Simulation summary

PBEsol ΔSCF on r²SCAN+rVV10 geometries run on (111)-oriented TiN with O on every N site of the next growth layer and H attached to one of every three such O atoms, surface Ti atom (bonded to H and 3 O, and to 2 Cl and Mo of the adsorbate; 0.8 Å above the adsorbate-free surface's top heavy atom) beside intact adsorbed MoCl5, coverage 1.08 per nm² (remark: its lab check passed, but had no case like this; an idealized termination; may be in another magnetic state; a bond of the surface opens; may include a change of magnetic state) finished: core-level Ti 2p3/2 binding-energy shift (relative to the substrate's own line) = 0.30 eV
rev-vdW-DF2//r²SCAN+rVV10 run on ScF3(100) at its sixfold site, reaction Sc(acac)2* + F* + Hacac(g) → Sc(acac)3* + HF(g) at a top Sc atom (originally bonded to 6 F), 1.62 nm² cell (remark: not checked against measurements; a state may be metastable; crowded by its periodic images) finished: reaction energy of the ligand's uptake = 1.32 eV
DFT-HSE06 run on tetragonal rutile stannic oxide, N_O defect, charge 0, spin 1/2, about C2v symmetry, nucleus: Sn with 5 O at 2.05 to 2.08 Å and 1 N at 2.11 Å, 2.11 Å from the atom with the most spin, mean of 2 alike (remark: the isotropic part lacks core polarization) finished: isotropic ¹¹⁹Sn hyperfine coupling a = 350 MHz, axial ¹¹⁹Sn hyperfine coupling b (A∥ = a + 2b) = 10.1 MHz
r²SCAN with semicore states run on a-In–Ga–Zn–O with cation ratio In:Ga:Zn = 3:1:2, In atom (bonded to 5 O at 2.07 to 2.26 Å), defect-free, quenched sample 4 (remark: such values missed their lab check, which had only other elements; a learned potential made the glass) finished: quadrupole coupling C_Q of ¹¹⁵In = 368 MHz
DFT-HSE06 run on tetragonal ZrSiO4 (zirconium orthosilicate) (I4_1/amd), Cl_O defect, with the pure elements as reservoirs (remark: not checked against measurements) finished: formation energy with Fermi level in mid gap = 4.48 eV, most stable charge with Fermi level in mid gap = 1 e, formation energy with Fermi level at valence band top (charge +1) = 1.26 eV, formation energy with Fermi level at valence band top (charge -1) = 11.33 eV
r²SCAN+rVV10 run on NiCp2 adsorbed on bare C54-TiSi2(001), coverage 0.64 per nm², intact (remark: partly dissociated, with a bond stretched by over 18%; the thin slab distorts; the surface is metastable, as it has a lower form; a bond of the surface opens) finished: net Bader charge on the adsorbate = -1.37 e, work function change on adsorption = -0.05 eV, magnitude of the adsorbate's Hirshfeld spin moment = 0.00 μB
PBEsol ΔSCF on r²SCAN+rVV10 geometries run on dried amorphous SiO2, with strained, exposed Si and 1.4 free OH per nm², surface O atom (bonded to Si, and to Si of the adsorbate; 0.9 Å below the adsorbate-free surface's top heavy atom) beside reacted SiF4 (split into F3Si (on O) and F (on Si)), coverage 0.69 per nm² (remark: its lab check passed, but had no case like this; one small patch, and a learned potential made the glass; the surface is metastable, as it has a lower form; other products may be lower) finished: core-level O 1s binding energy (from the vacuum level of the adsorbate-free surface, calibrated to one measured line) = 538.90 eV, core-level O 1s binding-energy shift (relative to the substrate's own line) = 0.72 eV
rev-vdW-DF2 run on Al(N(CH3)2)Cl2* on Al/Ir-terminated IrAl(110) finished: longest Al-Cl bond length within the adsorbate = 2.31 Å
rev-vdW-DF2 with HSE06 band edges run on diamond-cubic germanium (Fd-3m), As_Ge defect, with the pure elements as reservoirs (remark: an unsure finite-size correction; not checked against measurements) finished: formation energy with Fermi level in mid gap = 0.41 eV, most stable charge with Fermi level in mid gap = 1 e
RPBE on rescaled r²SCAN geometries run on cubic Cu (copper) (Fm-3m), pair of hydrogen and oxygen interstitials, 108-site supercell, 3.60 Å apart, sharing 1 host neighbour, H beside 6 Cu, O beside 6 Cu (remark: not checked against measurements) finished: binding energy (positive if they attract) = -0.044 eV
HSE06-D3(BJ)//r²SCAN+rVV10 with a ωB97M-V cluster correction run on otherwise H-passivated Si(110) surface, reaction Ge2H6(g) → GeH3* + GeH3* (dissociative adsorption; GeH3 goes to the Si atom and GeH3 to the Ge atom) at two bonded surface atoms (bare Si and bare Ge), 1.25 nm² cell (remark: r2SCAN+rVV10 missed its lab check on barriers; other bonds change too; the product isn't quite the equation's) finished: reverse barrier = 1.18 eV
harmonic transition-state theory on r²SCAN+rVV10//rev-vdW-DF2 run on reaction Mo(N(CH3)2)4* → Mo(CH3NCH2)(N(CH3)2)3* + H* on Mo(110) (remark: the same calculation in rev-vdW-DF2 missed its lab check on barriers) finished: log10 of the forward rate constant in s⁻¹ (200 °C) = 9.6, log10 of the forward rate constant in s⁻¹ (300 °C) = 10.2, log10 of the forward rate constant in s⁻¹ (400 °C) = 10.6, log10 of the backward rate constant in s⁻¹ (300 °C, per site at unit coverages) = -2.7, log10 of the reaction probability per collision from the gas (300 °C) = 0.0